DFT results

compound	symmetry	system	theory	remark	nearest-neighbour Rh–N distance, charge state -2 [Å]	off-center displacement of Rh (charge state -2) [Å]	nearest-neighbour Rh–N distance, charge state -4 [Å]	off-center displacement of Rh (charge state -4) [Å]	nearest-neighbour Rh–N distance, charge state -5 [Å]	off-center displacement of Rh (charge state -5) [Å]
α-Si3N4	P31c	Rh on Si's site, on the 6c site with 4 N neighbours at a mean 1.74 Å	hybrid DFT (HSE06)	this charge state isn't settled	2.00	0.43	2.05	0.68	2.06	0.80